Simulation summary

BP (F-43m), Frank partial of interstitial type, Burgers vector 1/3⟨111⟩, line along ⟨110⟩, fault plane (111), core structure: 5/7 ring, with every atom fourfold, dipole array with cores 16 Å apart | r2SCAN meta-GGA (remark: not checked against measurements; the cell has little or no gap, so it may not be converged) | minimum B-P bond length at the B core: 1.86 angstrom | maximum B–P bond length at the B core: 2.18 angstrom | d$_{min}$(B-B) at the B core: 1.86 angstrom | longest B–B bond length in the B dislocation core: 1.88 angstrom